Calculated properties

According to PET-MAD-S 1.6 (machine-learned potential), Ta3Mo5 (P4/mmm) has an E$_{f}$ of -0.17 eV atom⁻¹. According to GGA-PBEsol, CuCrO$_{2}$ (copper(I) chromite) (Cmcm, No. 63) (uniaxial strain ε = -3% along [100]) has a net magnetization of 0.00 μ_B/atom. According to HSE, CaNbSbO$_{6}$ (Cm, No. 8) has a computed band-gap energy of 4.60 eV. According to r2SCAN+SOC, Sc$_{4}$As$_{3}$S (Cmmm, No. 65) has a mean atomic volume of 19.8 Å3/atom. At the WC level, Nb$_{3}$Ru (Immm, No. 71) shows a N(E) within ~0.2 eV of E$_{F}$ of 0.614 states/eV per atom, a mean carrier speed at the Fermi energy of 5.175 10⁵ m/s and a structural energy difference relative to the P4/mmm form of 19.33 meV per atom. According to r²SCAN, ZrTiSi2 (P21/m) has an electron-phonon coupling strength λ of 0.139 and a mean free path of electrons at 300 K of 14.90 nm. At the r²SCAN level, Na2H2Cl3F (Pm) shows an ω$_{max}$(Γ) of the simulation cell of 2666 1/cm. At the HSE level, CsAg2Br3 (Immm) (on the lattice of CsAg2Cl3) shows a computed band-gap energy of 2.62 eV. At the TASK level, Ta8AlGaGe2 (P422) (-2.4% biaxial strain in the (001) plane) shows a N(E) within ~0.4 eV of E$_{F}$ of 0.476 states/eV per atom. At the SevenNet-0 (machine-learned potential) level, Ta$_{5}$Mo$_{3}$ (Cmmm, No. 65) shows a bulk modulus B of 216 GPa. At the BLYP level, ordered InP$_{0.2}$Sb$_{0.8}$ (R3m, No. 160) (+3% biaxial strain parallel to (0001)) shows a mean atomic volume of 38.9 Å3/atom. According to B1WC, ordered Mg$_{0.5}$Zn$_{0.25}$Cd$_{0.25}$Te (Pm, No. 6) (-1.2% biaxial strain parallel to (001)) has a computed minimum direct energy gap of 2.401 eV.